Computed values

With SOGGA11, we obtain for MgZrZn (space group P4/nmm) a density of states within about 0.2 eV of the Fermi level of 0.637 states/eV per atom.
With rMS-RPBEl, we obtain for hcp hafnium metal (space group P6_3/mmc, No. 194) (+1% biaxial strain in the (10-10) plane) a density of states within about 0.2 eV of the Fermi level of 0.783 states/eV per atom, a mean Fermi velocity of 4.054 10⁵ m/s, a Drude plasma energy (mean over directions) of 4.192 eV, a resistivity times mean free path, ρλ (mean over directions) of 13.93 10⁻¹⁶ Ω m², an energy relative to the unstrained cell of 3.138 meV/atom and a mean in-plane stress, positive in tension of 2.112 GPa.
With r2SCAN meta-GGA, we obtain for SnGeAs2 (space group I-42d, No. 122) (remark: doubtful: it relaxed to a cell whose proportions differ from the given one's by over 8%) a density of states within about 0.2 eV of the Fermi level of 0.264 states/eV per atom, an elastic constant C11 of 90.36 GPa, an elastic constant C12 of 51.00 GPa, an elastic constant C13 of 34.62 GPa, an elastic constant C33 of 29.78 GPa and an elastic constant C44 of 17.91 GPa.
Calculations on intermetallic WRu2Zn (space group Fm-3m, No. 225) (at 5 GPa) with GGA-PBEsol yield a density of states within about 0.2 eV of the Fermi level of 0.154 states/eV per atom and a mean Fermi velocity of 5.311 10⁵ m/s.
With TM, we obtain for intermetallic MnFePtGa (space group F-43m, No. 216) (on the lattice of MnFeNiGa) a density of states within about 0.2 eV of the Fermi level of 0.511 states/eV per atom, a mean Fermi velocity of 2.060 10⁵ m/s, a spin polarisation near the Fermi level of 84.62 % and a largest spin moment on one atom of 2.804 μB.
With r2SCAN meta-GGA, we obtain for intermetallic MnCo2Ga3 (space group P4/mmm, No. 123) a density of states within about 0.2 eV of the Fermi level of 0.400 states/eV per atom, a spin polarisation near the Fermi level of -23.35 % and a largest spin moment on one atom of 3.338 μB.
With DFT-LDA, we obtain for Au3InSb2 (space group I4/mmm) a density of states within about 0.2 eV of the Fermi level of 0.422 states/eV per atom.
Calculations on MnSi4 (space group Im-3m) with PBEsol+SOC yield a density of states within about 0.2 eV of the Fermi level of 0.707 states/eV per atom, a largest spin moment on one atom of 0.878 μB and a largest orbital moment on one atom, in size of 0.012 μB.
Calculations on intermetallic Ta3TiRh2 (space group P4mm, No. 99) with HSE06 hybrid DFT yield a density of states within about 0.2 eV of the Fermi level of 0.552 states/eV per atom.
With r2SCAN meta-GGA, we obtain for elemental gallium (Ga) (space group Cmcm, No. 63) (at 12 GPa) a density of states within about 0.2 eV of the Fermi level of 0.299 states/eV per atom.
With optB88-vdW, we obtain for scandium ruthenium cobalt carbide (ScRuCo2C) (space group P4/mmm, No. 123) (-2% biaxial strain in the (001) plane) a density of states within about 0.2 eV of the Fermi level of 0.450 states/eV per atom, a spin polarisation near the Fermi level of -32.68 %, a largest spin moment on one atom of 0.499 μB, an energy relative to the unstrained cell of 14.62 meV/atom and a mean in-plane stress, positive in tension of -10.13 GPa.
With HSE12s, we obtain for LaMo2Ge2C (space group P4/mmm, No. 123) a density of states within about 0.2 eV of the Fermi level of 0.325 states/eV per atom, a shear modulus (Hill average) of 111.2 GPa, a Young's modulus (Hill average) of 275.5 GPa, an elastic constant C11 of 394.8 GPa, an elastic constant C12 of 90.58 GPa and an elastic constant C13 of 85.01 GPa.
With rev-vdW-DF2, we obtain for CaPdAu (space group Imma) a density of states within about 0.2 eV of the Fermi level of 0.322 states/eV per atom.
With r2SCAN meta-GGA, we obtain for CaIrRuGe2 (space group I-4m2) (on the lattice of CaCoRuGe2) a density of states within about 0.2 eV of the Fermi level of 0.497 states/eV per atom.
With DFT-LDA, we obtain for intermetallic TiFeCoGa (space group F-43m, No. 216) a density of states within about 0.2 eV of the Fermi level of 0.177 states/eV per atom and a mean Fermi velocity of 2.436 10⁵ m/s.
Calculations on Li5Cu (space group P4/mmm) (on the lattice of Ag5Cu) with LAK yield a density of states within about 0.2 eV of the Fermi level of 0.385 states/eV per atom.
With optB86b-vdW, we obtain for intermetallic PtAuBi3 (space group P2_1/m, No. 11) a density of states within about 0.2 eV of the Fermi level of 0.422 states/eV per atom.
Calculations on MgLaAl2 (space group P4/mmm) with SCAN yield a density of states within about 0.2 eV of the Fermi level of 0.394 states/eV per atom.
Calculations on Y2Pd4SnSi3 (space group Amm2) with HSE06 hybrid DFT yield a density of states within about 0.2 eV of the Fermi level of 0.330 states/eV per atom.
With GGA-PBEsol, we obtain for zinc scandium selenide (ZnScSe2) (space group R-3m, No. 166) a density of states within about 0.2 eV of the Fermi level of 0.554 states/eV per atom, a mean Fermi velocity of 3.310 10⁵ m/s, a Drude plasma energy (mean over directions) of 3.076 eV, a Drude plasma energy (in the basal plane) of 2.648 eV, a Drude plasma energy (along c) of 3.788 eV and a resistivity times mean free path, ρλ (mean over directions) of 20.12 10⁻¹⁶ Ω m².
Calculations on intermetallic Rh3Al5 (space group Cmm2, No. 35) (on the lattice of Ag3Al5) with WC yield a density of states within about 0.2 eV of the Fermi level of 0.513 states/eV per atom.
With rev-vdW-DF2, we obtain for CaAgGe (space group P63/mmc) (remark: doubtful) a density of states within about 0.2 eV of the Fermi level of 0.504 states/eV per atom.
Calculations on intermetallic Pd4Au (space group C2/m, No. 12) with optB88-vdW yield a density of states within about 0.2 eV of the Fermi level of 1.803 states/eV per atom.
Calculations on Zr3TiP2Se4 (space group Pm, No. 6) with HSE06+D3(BJ) (remark: doubtful) yield a density of states within about 0.2 eV of the Fermi level of 0.294 states/eV per atom.